Computed values

Nb4C3N (space group Fmm2) by optB86b-vdW (remark: doubtful: it includes the strain energy of another functional's geometry) => ΔE<sub>mix</sub> vs. P-6m2 NbN and P-6m2 NbC -16.70 meV atom⁻¹
Nb<sub>2</sub>CN (space group Imm2) by RPA@r²SCAN => ΔE<sub>mix</sub> vs. P-6m2 NbN and P-6m2 NbC -26.54 meV atom⁻¹